DFT results

According to LAK on r²SCAN geometries, an In atom (bonded to 5 O; 3.97 Å from the defect) at an O vacancy (charge 0; the missing O was bonded to 1 In, 1 Ga and 1 Zn; nearest metals Zn at 1.3 Å, Ga at 2.0 Å, In at 2.4 Å, Ga at 3.2 Å and Ga at 3.5 Å) in a-InGaZnO4 (cooling rate 270 K/ps) (remark: such values missed their lab check, which had only other elements; a learned potential made the glass) has an indium-115 quadrupolar coupling C_Q of 294 MHz.

According to r²SCAN with semicore states, an In atom (bonded to 6 O at 2.03 to 2.32 Å) in amorphous ternary oxide containing indium and zinc in a mole ratio of 2 to 1 (melt-quench model no. 1, without defects) (remark: such values missed their lab check, which had only other elements; a learned potential made the glass) has an indium-115 quadrupolar coupling C_Q of -258 MHz.

According to LAK on r²SCAN geometries, an In atom (bonded to 5 O at 2.10 to 2.18 Å) in amorphous In-Ga oxide (In:Ga = 3:1) (defect-free, quenched sample 4) (remark: such values missed their lab check, which had only other elements; a learned potential made the glass) has an indium-115 quadrupolar coupling C_Q of 143 MHz.

According to DFT-r2SCAN, an In atom (bonded to 5 O; 3.40 Å from the defect) at an O vacancy holding one H (charge +1; as H on metal; the missing O was bonded to 2 In and 2 Zn; nearest metals Zn at 2.0 Å, In at 2.1 Å, In at 2.4 Å, Zn at 2.6 Å and Zn at 3.1 Å) in a-In–Ga–Zn–O with cation ratio In:Ga:Zn = 3:1:1 (remark: such values missed their lab check, which had only other elements; a learned potential made the glass) has an indium-115 quadrupolar coupling C_Q of 146 MHz and an electric-field-gradient (EFG) asymmetry η of 0.28.

According to LAK on r²SCAN geometries, an In atom (bonded to 4 O; to 6 O without the defect; 3.35 Å from the defect) at interstitial H (charge -1; as a hydroxyl; nearest metals Zn at 2.5 Å, Zn at 2.6 Å, In at 2.6 Å, In at 2.8 Å and Ga at 2.8 Å) in a-In–Ga–Zn–O with cation ratio In:Ga:Zn = 2:1:1 (remark: such values missed their lab check, which had only other elements; a learned potential made the glass; metals trap two of the electrons, and in HSE06 such forms are almost never as stable as charge +1; includes a lasting rearrangement of the glass) has an indium-115 quadrupolar coupling C_Q of -141 MHz.

At the DFT-r2SCAN level, an In atom (bonded to 5 O at 2.09 to 2.27 Å) (the higher in coupling of 2 such) in a-In–Ga–Zn–O with cation ratio In:Ga:Zn = 2:2:1 (melt-quench model no. 7, without defects) (remark: such values missed their lab check, which had only other elements; a learned potential made the glass) shows an indium-115 quadrupolar coupling C_Q of 328 MHz and an electric-field-gradient (EFG) asymmetry η of 0.64.

At the r²SCAN with semicore states level, an In atom (bonded to 5 O at 2.08 to 2.23 Å) (the higher in coupling of 2 such) in amorphous In2O3 (melt-quench model no. 4, without defects) (remark: such values missed their lab check, which had only other elements; a learned potential made the glass) shows an indium-115 quadrupolar coupling C_Q of 93 MHz.

According to LAK on r²SCAN geometries, an In atom (with a share of the trapped electrons; neighbours O at 2.15, 2.29 and 2.39 Å; nearest metal Zn at 2.67 Å; 1.36 Å from the defect) at an O vacancy (charge 0; the missing O was bonded to 1 In, 1 Ga and 1 Zn; nearest metals In at 1.4 Å, Zn at 1.9 Å, Zn at 2.7 Å, Ga at 3.1 Å and In at 3.4 Å) in a-In–Ga–Zn–O with cation ratio In:Ga:Zn = 4:2:3 (remark: such values missed their lab check, which had only other elements; a learned potential made the glass) has an indium-115 quadrupolar coupling C_Q of -460 MHz and an electric-field-gradient (EFG) asymmetry η of 0.12.

At the HSE06 on r²SCAN geometries level, an In atom (bonded to 4 O; to 5 O without the defect; 3.94 Å from the defect) at an O vacancy holding one H (charge -1; as H on metal; the missing O was bonded to 3 In; nearest metals In at 2.1 Å, In at 2.1 Å, In at 3.1 Å, In at 3.6 Å and Ga at 3.7 Å) in a-In–Ga–Zn–O with cation ratio In:Ga:Zn = 10:1:1 (remark: such values missed their lab check, which had only other elements; a learned potential made the glass; it may ionize in a larger cell; metals trap two of the electrons, and in HSE06 such forms are almost never as stable as charge +1; includes a lasting rearrangement of the glass) shows an indium-115 quadrupolar coupling C_Q of -178 MHz.